We ran PBE+rVV10L on a Ta dopant on an Os site (Ta_Os) in pyrite-type osmium disulfide (12.5% Ta doping) (remark: doubtful: the moment doesn't fit the electron count, so bands are partly filled on this k-mesh) and found that its net spin magnetisation per cell is 1.106 μB and its maximum site-projected spin moment is 0.476 μB. When an atomically thin sheet of Janus SnSSe in P3m1, trigonal (1 ML) is calculated with rev-vdW-DF2 (remark: doubtful), the conduction band minimum below the vacuum level is 5.63 eV. We ran LDA+U on TiO2 in P3121 and found that its computed energy gap is 3.81 eV. Measurements on TiO2 (phase not stated) find a band gap of 3.0 eV (298 K). When Ga4AlSb5 in R3m is calculated with PBE+D3, the mh* (harmonic average over directions) is 0.055 mₑ. We ran HSEsol on a neutral P antisite on the In site (P_In) (next to 1 As and 3 P) in In3P2As in Imm2, orthorhombic (cell size N_atoms = 30) and found that its computed widest DOS gap near the Fermi level EF is 0.592 eV and its computed HOMO-LUMO gap is 0.592 eV. We ran GGA-PBE on a (110) film of LiAl (about 11 Å thick, with Cd for the outermost Li) and found that its average nearest-neighbor distance ⟨dNN⟩ is 2.750 Å, its vertical height h between the lowest and highest atoms is 10.53 Å and its nearest-neighbour distance from a substitution site to the rest of the slab is 2.789 Å. When ordered Ge0.875Si0.125 in R3, rhombohedral is calculated with SCAN (remark: doubtful), the electronic DOS in a window of about ±0.4 eV centered on the Fermi energy is 0.157 states/eV per atom. We ran SevenNet-0 (machine-learned potential) on the (110) surface plane of Li2AuGa in F-43m, cubic (6.5 Å thick layer) and found that its E_surf is 0.58 J/m².